First-principles data

Task: estimate the r²SCAN+rVV10 result for CsHf4S8 (space group R-3m).
Answer: crystal density 4.76 g/cm^3, ΔE vs. competing phases -5 meV per atom, cohesive energy E_c 5.85 eV atom⁻¹ and density of states at the Fermi level 0.32 per eV per atom

Q: What does r2SCAN meta-GGA give for Rb2Cr2O7 (space group P-1)?
A: The crystal density is 3.28 g/cm^3, the ΔE vs. competing phases is -26 meV per atom and the cohesive energy E_c is 4.61 eV atom⁻¹.
In the lab, it shows a density of 3.125 g/cm³ (triclinic).

Q: What does r2SCAN meta-GGA give for Li5YS4 (space group Immm)?
A: The crystal density is 2.26 g/cm^3, the ΔE vs. competing phases is 44 meV per atom and the cohesive energy E_c is 4.09 eV atom⁻¹.

Task: estimate the r2SCAN meta-GGA result for Fe2SiO4 (space group R3m).
Answer: crystal density 4.93 g/cm^3, ΔE vs. competing phases 77 meV per atom and cohesive energy E_c 5.66 eV atom⁻¹
Measurements on Fe2SiO4 (orthorhombic, Pnma) find a density of 4.3 g/cm³ (298 K).

Q: What does r²SCAN+rVV10 give for BaRu2Sb2 (space group I4/mmm)?
A: The crystal density is 8.04 g/cm^3, the ΔE vs. competing phases is 58 meV per atom, the cohesive energy E_c is 4.76 eV atom⁻¹ and the density of states at the Fermi level is 0.32 per eV per atom.

Task: estimate the r2SCAN meta-GGA result for Ca2AsO3N (space group Pnma).
Answer: crystal density 3.80 g/cm^3, ΔE vs. competing phases 128 meV per atom and cohesive energy E_c 4.98 eV atom⁻¹

Q: What does r2SCAN meta-GGA give for Ba2VSe4 (space group P2_1/m)?
A: The crystal density is 4.89 g/cm^3, the ΔE vs. competing phases is -8 meV per atom and the cohesive energy E_c is 4.44 eV atom⁻¹.

Task: estimate the GGA-PBEsol result for Re2N (space group P63/mmc).
Answer: crystal density 18.95 g/cm^3, ΔE vs. competing phases 29 meV per atom and density of states at the Fermi level 0.37 per eV per atom

Q: What does r2SCAN meta-GGA give for SrTl2 (space group P6_3/mmc)?
A: The crystal density is 8.72 g/cm^3, the ΔE vs. competing phases is -47 meV per atom, the cohesive energy E_c is 2.43 eV atom⁻¹ and the density of states at the Fermi level is 0.18 per eV per atom.

Q: What does r2SCAN meta-GGA give for Sc2Mg2Hf (space group P6_3/mmc)?
A: The crystal density is 4.44 g/cm^3, the ΔE vs. competing phases is 41 meV per atom, the cohesive energy E_c is 3.56 eV atom⁻¹ and the density of states at the Fermi level is 0.88 per eV per atom.

Q: What does r²SCAN+rVV10 give for Sc4Al2O (space group I4/mmm)?
A: The crystal density is 3.08 g/cm^3, the ΔE vs. competing phases is 124 meV per atom, the cohesive energy E_c is 5.04 eV atom⁻¹ and the density of states at the Fermi level is 0.17 per eV per atom.

Task: estimate the r2SCAN meta-GGA result for PbHfO3 (space group I4/m).
Answer: crystal density 8.46 g/cm^3, ΔE vs. competing phases 89 meV per atom and cohesive energy E_c 6.23 eV atom⁻¹

Task: estimate the r2SCAN meta-GGA result for TlBi2O6 (space group P-31m).
Answer: crystal density 9.08 g/cm^3, ΔE vs. competing phases 119 meV per atom, cohesive energy E_c 3.47 eV atom⁻¹ and density of states at the Fermi level 0.17 per eV per atom

Q: What does r²SCANh give for Zn8Al15MoO32 (space group R-3m)?
A: The crystal density is 4.79 g/cm^3 and the ΔE vs. competing phases is 16 meV per atom.

Task: estimate the r2SCAN meta-GGA result for GdPd2Ga (space group Pnma).
Answer: crystal density 9.88 g/cm^3, ΔE vs. competing phases -16 meV per atom, cohesive energy E_c 4.65 eV atom⁻¹ and density of states at the Fermi level 0.51 per eV per atom

Task: estimate the r²SCAN+U result for NiSeO4 (space group Cmcm).
Answer: crystal density 4.77 g/cm^3 and ΔE vs. competing phases -79 meV per atom
Measurements on it find a density of 4.808 g/cm³ (NiSO4 type, 298 K, X-ray density, X-ray powder diffraction).

Q: What does r²SCAN+rVV10 give for YIrCu (space group Imma)?
A: The crystal density is 11.36 g/cm^3, the ΔE vs. competing phases is -8 meV per atom, the cohesive energy E_c is 5.95 eV atom⁻¹ and the density of states at the Fermi level is 0.47 per eV per atom.

Q: What does r2SCAN meta-GGA give for BaAl2Sb2O7 (space group R32)?
A: The crystal density is 4.39 g/cm^3, the ΔE vs. competing phases is 2 meV per atom and the cohesive energy E_c is 5.40 eV atom⁻¹.

Task: estimate the r2SCAN meta-GGA result for NiIr3Si2 (space group P-4m2).
Answer: crystal density 13.51 g/cm^3, ΔE vs. competing phases 34 meV per atom, cohesive energy E_c 6.41 eV atom⁻¹ and density of states at the Fermi level 0.54 per eV per atom

Task: estimate the r²SCAN+rVV10 result for SnB2S4 (space group Cccm).
Answer: crystal density 3.47 g/cm^3, ΔE vs. competing phases 42 meV per atom and cohesive energy E_c 4.52 eV atom⁻¹

Q: What does r²SCAN+rVV10 give for GeSiS3 (space group P21/c)?
A: The crystal density is 2.82 g/cm^3, the ΔE vs. competing phases is 26 meV per atom and the cohesive energy E_c is 4.17 eV atom⁻¹.

Q: What does r2SCAN meta-GGA give for Ruddlesden–Popper Sr3Ti2O7 (space group I4/mmm)?
A: The crystal density is 5.05 g/cm^3, the ΔE vs. competing phases is -2 meV per atom and the cohesive energy E_c is 6.28 eV atom⁻¹.

Task: estimate the r²SCAN+rVV10 result for Bi2In2Se5 (space group P-3m1).
Answer: crystal density 7.09 g/cm^3, ΔE vs. competing phases 59 meV per atom, cohesive energy E_c 3.14 eV atom⁻¹ and density of states at the Fermi level 0.16 per eV per atom

Task: estimate the r2SCAN meta-GGA result for BaSrZr2O6 (space group Cmmm).
Answer: crystal density 5.77 g/cm^3, ΔE vs. competing phases 22 meV per atom and cohesive energy E_c 6.78 eV atom⁻¹

Task: estimate the r2SCAN meta-GGA result for Sc5Sb4Se (space group Immm).
Answer: crystal density 5.37 g/cm^3, ΔE vs. competing phases 10 meV per atom, cohesive energy E_c 4.54 eV atom⁻¹ and density of states at the Fermi level 0.26 per eV per atom

Q: What does r2SCAN meta-GGA give for CSe2 (space group I-42d) (non-spin-polarized)?
A: The crystal density is 4.87 g/cm^3 and the cohesive energy E_c is 3.50 eV atom⁻¹.

Q: What does DFT-LDA give for Zr4CoCu (space group P4/mcc)?
A: The crystal density is 7.72 g/cm^3, the ΔE vs. competing phases is -8 meV per atom and the density of states at the Fermi level is 1.09 per eV per atom.

Q: What does r2SCAN meta-GGA give for Mg8Ga4TiO16 (space group P-1)?
A: The crystal density is 4.41 g/cm^3, the ΔE vs. competing phases is 100 meV per atom and the cohesive energy E_c is 5.23 eV atom⁻¹.

Q: What does r2SCAN meta-GGA give for Ba8PbW16O51(TeO3)7 (space group Cm)?
A: The crystal density is 6.72 g/cm^3, the ΔE vs. competing phases is 20 meV per atom and the cohesive energy E_c is 5.81 eV atom⁻¹.

Q: What does r²SCAN+rVV10 give for Ag6Au7 (space group R-3m)?
A: The crystal density is 14.19 g/cm^3, the ΔE vs. competing phases is 103 meV per atom, the cohesive energy E_c is 3.49 eV atom⁻¹ and the density of states at the Fermi level is 0.25 per eV per atom.

Task: estimate the optB86b-vdW result for Ca4MgN (space group Cmcm).
Answer: crystal density 1.99 g/cm^3, ΔE vs. competing phases 46 meV per atom and density of states at the Fermi level 0.77 per eV per atom

Q: What does r2SCAN meta-GGA give for Ti6B (space group P-31m)?
A: The crystal density is 4.33 g/cm^3, the cohesive energy E_c is 4.92 eV atom⁻¹ and the density of states at the Fermi level is 1.277 per eV per atom.